Simulation summary

When Tc on Al's site in wurtzite AlN (P63mc) (charge +1, spin 1/2, about Cs symmetry, nucleus: Al with 4 N at 1.87 to 1.91 Å, 3.16 Å from the atom with the most spin, mean of 2 alike) is calculated with r2SCAN on HSE06 geometries (remark: the isotropic part lacks core polarization), the ²⁷Al isotropic hyperfine coupling constant is 17.0 MHz and the ²⁷Al anisotropic hyperfine constant b (A∥ = a + 2b) is 1.79 MHz. We ran DD-PBE0 on HSE06 geometries on a magnesium-for-aluminum substitution complexed with a zirconium-for-aluminum substitution in sapphire (aluminium oxide) (charge +1, spin 1/2, about C1 symmetry, nucleus: Al with 6 O at 1.85 to 1.96 Å, 1.94 Å from the atom with the most spin) (remark: the isotropic part lacks core polarization) and found that its ²⁷Al isotropic hyperfine coupling constant is -14.0 MHz and its ²⁷Al anisotropic hyperfine constant b (A∥ = a + 2b) is 0.88 MHz.